Computed values

Task: estimate the PBEsol result for the P(C) defect in orthorhombic Mo₂BC (Cmcm) (substitution level 1/8).
Answer: density of electronic states g(E) within roughly 0.4 eV on either side of the Fermi level 0.386 states/eV per atom

Q: What does OFR2 give for the Nb(Fe)⁰ defect in cubic Co₄FeNb (F4̄3m) (24-atom simulation cell)?
A: The density of electronic states g(E) within roughly 0.4 eV on either side of the Fermi level is 1.321 states/eV per atom, the degree of spin polarisation around E_F is -41.78 %, the M_tot per cell is 20.95 μB and the largest on-site spin moment is 2.621 μB.

Q: What does HSE06 give for the V(Pt)⁰ defect (site 2 of 2) in orthorhombic Pt₄ScMgSi₂ (Amm2) (24-atom simulation cell)?
A: The density of electronic states g(E) within roughly 0.4 eV on either side of the Fermi level is 0.278 states/eV per atom.

Q: What does N12 give for tetragonal HfScSb (P4/nmm)?
A: The density of electronic states g(E) within roughly 0.4 eV on either side of the Fermi level is 0.799 states/eV per atom.